Computed values

According to DFT-LDA, TiRh₇ (#225) has a formation energy of -0.34 eV atom⁻¹. At the DFT-LDA level, SiC₂As₄ (#224) shows a formation energy of 1.93 eV atom⁻¹. According to r²SCAN, CdGa4P4Se (R3m) has a formation energy of -0.53 eV atom⁻¹. At the HSE level, Ti2Nb4CN5 (P3m1) shows a formation energy of -1.18 eV atom⁻¹. At the PET-OMat-S (machine-learned potential) level, LaYSn₂ (#123) shows a formation energy of -0.69 eV atom⁻¹. According to r²SCAN, LiMoOsGa (#216) has a formation energy of -0.24 eV atom⁻¹. At the r²SCAN level, Rb₂Ag₂HfS₄ (#21) shows a formation energy of -1.22 eV atom⁻¹. At the r2SCAN+rVV10+SOC level, Hf4CN3 (I4/mmm) shows a formation energy of -1.82 eV atom⁻¹.